## Cu2HgSiTe2Se2 (C2), cobalt at an interstitial site (Co_{i})
r2SCAN+rVV10, against HSE06's band edges results
donor ionization energy ΔE_D from the conduction band edge: 0.06 eV
distance of the deepest charge transition level from the closer band edge: 0.06 eV

## VFe6Ge (P4/mmm)
r2SCAN results
largest local moment: 2.86 μB
magnetic polarization J: 0.00 T
magnitude of the spin polarization at the Fermi level: 0.00 %

## BaAc5Se8 (I-4)
r2SCAN+rVV10 results
calculated band-gap energy: 0.00 eV

## Ca3Bi2O (Cmcm)
r2SCAN results
rigidity modulus: 25 GPa
E-modulus: 63 GPa

## CuSe2 (Pnnm)
r2SCAN results
rigidity modulus: 27 GPa
E-modulus: 72 GPa

## TeOF2 (P2_1)
r2SCAN results
electronic part of the relative permittivity at the r²SCAN level: 3.24

## CaCu2Sn2 (P4/nmm), (113) face
r2SCAN results
surface energy σ: 0.88 J/m^2

## Na2ZnP2O7 (P2_1/c)
r2SCAN results
formation enthalpy: -2.31 eV per atom

## Sc6SiS5 (C2/m), (10-1) face
r2SCAN results
adsorption energy of intact NH3 (r²SCAN): -0.92 eV

## Sc2C (P-3m1), isolated Ti solute atom
r2SCAN results
enthalpy of solution of Ti substituting for Sc: -0.32 eV
solution energy of Ti on the Sc site at saturation: 0.35 eV
change in supercell volume on replacing one scandium atom with titanium: -6.6 Å^3
Ti–vacancy binding energy for Ti on the Sc site: -0.33 eV

## MgPd14Pt (P4/mmm)
r2SCAN results
magnetic moment: 0.30 μB/atom

## ScNbGe (I4/mmm), (001) face
r2SCAN results
remark: on (001), next to Sc
E_ads(dissociated H2, adjacent fragments, r2SCAN): -0.04 eV

## Rh3SnB (I4/mcm), (101) face
r2SCAN results
vacuum work function: 5.02 eV

## Mn4Fe2Ga3 (C2/m), (31-2) surface, slab: large
RPBE results
remark: relaxed again to a b axis 14% shorter than its try's
DFT-RPBE adsorption energy E_ads of H: -0.57 eV
DFT-RPBE adsorption energy E_ads of N: -0.65 eV
hydrogen adsorption energy minus nitrogen adsorption energy calculated with the RPBE functional: 0.09 eV

## PtGaSn (F-43m), neutral tin-site vacancy (VSn)
r2SCAN results
net moment change per monovacancy (ΔM_vac): 0.00 μB

## Ca3MoO6 (P2_1/c)
HSEsol results
mean atomic volume: 12.4 A^3/atom

## KMn2N2 (I4/mmm), (001) face
RPBE results
DFT-RPBE adsorption energy E_ads of H: 0.11 eV

## LiMg7 (P-6m2)
r2SCAN results
proportion of the equilibrium crystal habit covered by {0001} faces: 21.3 %

## Cs6K7 (P6_3/mmc), (21-30) face
r2SCAN+rVV10 results
surface energy σ: 0.13 J/m^2

## Ba5Y8Zn4O21 (I4/m), (321) face
r2SCAN+rVV10 results
surface energy σ: 1.41 J/m^2

## Zn2Sn2As3N (C2)
r2SCAN results
crystallographic density D_x: 5.81 g/cc
energy above the lowest-energy combination of other phases: 92 meV/atom
cohesive energy of the solid: 2.98 eV per atom

## Hf2Se3 (Cc), (010) face
r2SCAN results
surface energy σ: 0.66 J/m^2

## TiNbBe4 (F-43m)
r2SCAN results
remark: the magnetic order is undecided
largest local moment: 0.82 μB
magnetic polarization J: 0.00 T
magnitude of the spin polarization at the Fermi level: 0.00 %
FM stabilisation energy against the most favourable competing order: -1 meV per magnetic atom

## Cd(SH)Br (P6_3mc)
HSE06 results
calculated band-gap energy: 3.64 eV

## SrAgP (P6_3/mmc)
r2SCAN results
crystallographic density D_x: 5.37 g/cc
energy above the lowest-energy combination of other phases: -56 meV/atom
cohesive energy of the solid: 3.57 eV per atom

## ReTe2 (P-1)
evGW0 from r2SCAN results
minimum direct band gap (evGW0): 1.42 eV

## Fe8HfSe15 (P1), (111) face
r2SCAN results
surface energy σ: 0.26 J/m^2

## GeSiTe3 (P-31m), (10-12) face
r2SCAN+D4 results
vacuum work function: 4.83 eV

## LaCuGe2 (Cmcm)
r2SCAN results
incompressibility: 88 GPa

## Y5AuTe4 (P-1)
r2SCAN results
rigidity modulus: 34 GPa
E-modulus: 84 GPa

## Cu6TaNbTe8 (P-4m2)
r2SCAN results
mean atomic volume: 26.5 A^3/atom

## ZnHfCl6 (P-31c)
r2SCAN+rVV10 results
crystallographic density D_x: 3.86 g/cc
energy above the lowest-energy combination of other phases: 0 meV/atom
cohesive energy of the solid: 3.92 eV per atom